{"formula": "gas-phase dissociative electron attachment e⁻ + ScEt3 → ScEt2⁻ + C2H5", "xc": "CCSD(T)//ωB97X-D3(BJ)", "remark": "not checked against measurements; spin-contaminated", "thermochemical threshold energy at 0 K [eV]": 2.11}
{"formula": "amorphous In-Ga oxide (In:Ga = 1:5)", "case": "O atom (bonded to 4 Ga; 2.67 Å from the defect) at interstitial H (charge +1; as a hydroxyl; nearest metals Ga at 2.3 Å, Ga at 2.6 Å, Ga at 2.8 Å, Ga at 2.8 Å and Ga at 2.8 Å)", "xc": "r²SCAN", "remark": "not checked against measurements; a learned potential made the glass; without the cell's charged background, about 0.2 eV higher per unit of positive charge; with the core hole its sign may differ", "initial-state O 1s binding-energy shift (relative to its element's mean in the defect-free film) [eV]": 0.44, "initial-state O 1s binding-energy shift (relative to the same atom without the defect) [eV]": 0.12}